* KNaY$_{2}$Se$_{4}$ [R$\bar{3}$m, No. 166]: r2SCAN+rVV10 cell volume per atom 26.8 Å³ per atom